## GaN (P63mc) with Y on 6.25% of the Ga sites (2.7×10²¹ cm⁻³), periodic array of neutral dopants, at the undoped r2SCAN lattice, no spin-orbit coupling
r²SCAN results
remark: not checked against measurements
mean energy of the Y d level in the conduction band (above the valence band edge): 5.78 eV
bottom of the Y d level in the conduction band (above the valence band edge): 4.86 eV
top of the Y d level in the conduction band (above the valence band edge): 6.86 eV
filling of the Y d level in the conduction band: 0.0 %
share on Y of the Y d level in the conduction band: 35 %